{"formula": "trigonal Al2 B3 N6 Sc1", "sg": "P31m, trigonal", "xc": "MACE-MPA-0 (machine-learned potential)", "remark": "doubtful: the cell and its end members may not have kept one structure", "ΔH_mix relative to AlBN2 (P3m1) and ScBN2 (P3m1) [meV/atom]": 4.042}